gas-phase dissociative electron attachment e⁻ + Ni(CO)3(OH2) → Ni(CO)2(OH2)⁻ (as loosely held pieces) + CO by B2GP-PLYP-D3(BJ)//ωB97X-D3(BJ) (remark: not checked against measurements; the double hybrid and the other functionals disagree; spin-contaminated) → minimum energy thermochemically required for the reaction at 0 K 3.05 eV